First-principles data

According to DFT (r2SCAN), a (110) slab of BaCa(O2)2 (P-1) (O-terminated, with O and BaCa beneath, from the bulk band edges) has an E_vac − E_CBM of 0.73 eV.
At the DFT (r2SCAN) level, a (101) slab of Ag2GaAlS4 (I-4) (Ag-terminated, with S, Ag, S and Ga beneath, from the bulk band edges) shows an E_vac − E_CBM of 3.85 eV.
At the DFT (r2SCAN) level, the (101) surface of perovskite CuSeO3 (Pnma) (ending in O over 2 Se, 2 O and 2 O, from the bulk band edges) shows an E_vac − E_CBM of 5.64 eV.
According to hybrid DFT (HSE06), a (100) slab of full-Heusler Ru2TiSi (terminated by a half layer of Ru, with TiSi beneath, from the bulk band edges) has an E_vac − E_CBM of 2.42 eV.
At the DFT (r2SCAN) level, the (100) surface of Bi2TiO5 (Cmc21) (ending in O over Bi, O and TiO, from the bulk band edges) shows an E_vac − E_CBM of 4.35 eV.
According to DFT (r2SCAN), a (001) slab of SrB2O4 (strontium metaborate) (Pbcn) (O-terminated, with B beneath, from the bulk band edges) has an E_vac − E_CBM of 0.75 eV.
According to hybrid DFT (HSE06), the (001) surface of MgMnSe2 (P-4m2) (ending in half a plane of Mg over Se, from the bulk band edges) has an E_vac − E_CBM of 4.38 eV.
At the hybrid DFT (HSE06) level, a (001) slab of t-hafnium dioxide (O-terminated, with Hf beneath, from the bulk band edges) shows an E_vac − E_CBM of 2.66 eV. In experiments on HfO2 (phase not stated), the electron affinity is 2.7 eV.